[PBE0-D3(BJ)//ωB97X-D3(BJ)] gaseous CoH(CO)⁺, quartet, cation of: carbonylhydridocobalt (remark: a ground state's spin is unsure): doublet-state electronic energy with respect to the quartet state = 0.20 eV
[r2SCAN] wurtzite AlN co-doped with Ca (16.7% of cation sites) and Hf (16.7% of cation sites), (0001) film, εxx = εyy = -3%, single SQS cell (Al32Ca8Hf8N48) (remark: not checked against measurements): c-axis longitudinal acoustic velocity with piezoelectric stiffening = 7.85 km/s
[B2GP-PLYP-D3(BJ)//ωB97X-D3(BJ)] gas-phase dissociative ionization e⁻ + GaCl(NMe2) → Ga(NMe2)⁺ + Cl + 2 e⁻ (remark: not checked against measurements): thermodynamic energy threshold E_thr at 0 K = 9.89 eV
[r2SCAN] polar orthorhombic (Pca21) Hf0.5Zr0.5O2 with Y on 12.5% of the cation sites and W on 6.25% of the cation sites, stress-free, one quasi-random Hf13Zr13Y4W2O64 cell, single domain, axis 1 the long one and 3 along the polarization as counted from fluorite (remark: not checked against measurements): piezoelectric strain constant d33 = -2.6 pm/V, piezoelectric strain constant d31 = -7.0 pm/V, piezoelectric strain constant d32 = -1.8 pm/V, piezoelectric strain constant d15 = -5.7 pm/V, piezoelectric strain constant d24 = 6.7 pm/V, effective piezoelectric coefficient d33,f of a clamped film along c = -4.85 pm/V
[r2SCAN-D4//ωB97X-D3(BJ)] gas-phase dissociative ionization e⁻ + MgH(NHMe) → Mg(NHMe)⁺ + H + 2 e⁻ (remark: not checked against measurements): thermodynamic energy threshold E_thr at 0 K = 9.94 eV
[r2SCAN+rVV10] tetragonal (P42/nmc) Hf0.5Zr0.5O2 with Si on 6.25% of the cation sites, clamped to the polar phase's (111) plane at -1% biaxial strain, in its own lowest orientation, one quasi-random Hf15Zr15Si2O64 cell (remark: the tetragonal cell is distorted, and is tetragonal only on average): crystal density = 7.957 g/cm3, effective frequency of the polar phonons = 215 cm-1
[DD-r2SCAN] β-Si3N4 (P63/m), interstitial C, net spin 1 μB at charge -3 and 0 μB at charge -4, in a metastable form at charge -3 (remark: one charge is never the lowest (negative U); the same atoms are lower as another defect; an unsure charge correction): mass-weighted lattice relaxation ΔQ between the -3 and -4 charge states = 1.55 amu^½ Å, largest single-atom relaxation between charge states -3 and -4 = 0.22 Å
[r2SCAN-D4/SMD//B3LYP-D4] HF-assisted water attack on SiH2(SiH3)–F (molecular model of halogen-etched silicon) with Si–F bond rupture in aqueous solution, 3 additional explicit water molecules, 1 M etchant, associative mechanism (remark: this method missed its lab check): free energy of activation ΔG_act (25 °C, max. rise from reactants or any prior minimum) = 54.8 kJ mol⁻¹, log10 of the Eyring rate constant per bond (s⁻¹) at 25 °C and 1 M etchant = 3.2
[r2SCAN] amorphous In-Ga-Zn oxide (In:Ga:Zn = 3:1:2), O atom (bonded to 4 In; 3.05 Å from the defect) at interstitial H (charge -1; as a hydroxyl; nearest metals In at 2.3 Å, In at 2.4 Å, In at 2.4 Å, In at 2.8 Å and In at 2.9 Å) (remark: such values missed their lab check; a learned potential made the glass; it may ionize in a larger cell; metals trap two of the electrons, and in HSE06 such forms are almost never as stable as charge +1): C_Q(¹⁷O) = 1.91 MHz, quadrupole asymmetry parameter η = 0.57
[harmonic transition-state theory on RPBE//rev-vdW-DF2] the reaction Al(N(CH3)2)(Cp)* → Al(Cp)* + N(CH3)2* on Al/Ni-terminated NiAl(110): log₁₀ of the forward rate constant kf (s⁻¹) at 200 °C = 6.9, log₁₀ of the forward rate constant kf (s⁻¹) at 300 °C = 8.0, log₁₀ of the forward rate constant kf (s⁻¹) at 400 °C = 8.7, common logarithm of the rate constant of the back reaction in s⁻¹ per site, at 300 °C and unit coverages = 9.1
[harmonic transition-state theory on optB88-vdW//rev-vdW-DF2] reaction Al(dmap)* → Al* + dmap* on Cu(111), dmap: 1-dimethylamino-2-propoxide (remark: the same calculation in rev-vdW-DF2 missed its lab check on barriers; the saddle has no imaginary mode on a rigid slab; DFT didn't follow the whole path): log₁₀ of the forward rate constant kf (s⁻¹) at 200 °C = -9.0, log₁₀ of the forward rate constant kf (s⁻¹) at 300 °C = -5.3, log₁₀ of the forward rate constant kf (s⁻¹) at 400 °C = -2.7, common logarithm of the rate constant of the back reaction in s⁻¹ per site, at 300 °C and unit coverages = 10.3
[HSE06] tetragonal (P42/nmc) ZrO2 with Y on 12.5% of the cation sites and compensating vacancies on 3.12% of the O sites, with the dopants filling adjacent cation planes in turn, normal to the polar phase's c axis, stress-free, Zr28Y4O62 cell (remark: the same calculation in r2SCAN+rVV10 missed its lab check; the tetragonal cell is distorted, and is tetragonal only on average; the cell is held, and may deform if free): tr(ε^S)/3 (static, relative) = 32.7, smallest principal component of the clamped static dielectric tensor = 26.8, intermediate principal low-frequency dielectric constant at constant strain, ionic plus electronic = 33.3, largest principal static εr at constant strain = 37.9
[rev-vdW-DF2] Br/C49-TiSi2(021) (atomic adlayer, Si-terminated substrate, a < c < b), lateral cell area: 1.36 nm² (remark: at best metastable in rev-vdW-DF2; may be far too high, as forms that rebuild the surface were set aside): φ (coverage 11.1 nm⁻²) = 5.46 eV, mean Bader partial charge summed over each adsorbate, at 11.1 adsorbates per square nanometer = -0.51 e
[rev-vdW-DF2] solid Sc(C5Me5)2(CH2SiMe3) (CH2SiMe3 has SMILES C[Si](C)(C)[CH2-]), molecular crystal, space group P21/c, Z = 4 in the primitive cell: d_avg(Sc–C) = 2.480 Å, closest intermolecular C···H contact = 2.51 Å, min. intermol. H-H dist. = 2.18 Å, min. intermol. C-C dist. = 3.53 Å
[PBE0-D3(BJ)//ωB97X-D3(BJ)] gas-phase dissociative ionization e⁻ + Si(nPr)(OMe)2 → Si(nPr)(OMe)⁺ + OCH3 + 2 e⁻ (remark: not checked against measurements): thermodynamic energy threshold E_thr at 0 K = 10.77 eV
[r2SCAN on r2SCAN+rVV10 geometries] pristine RuAl (110) facet, surface Al atom (bonded to 6 Ru and 3 Al, and to 2 C and Co of the adsorbate; 0.2 Å below the adsorbate-free surface's top heavy atom) beside intact adsorbed CoCp(CO)2, surface coverage 1.00 nm⁻²: Q_Bader of Al (ground state) = 2.08 e, Bader atomic charge q(Al) in the core-hole final state, hole charge counted = 0.83 e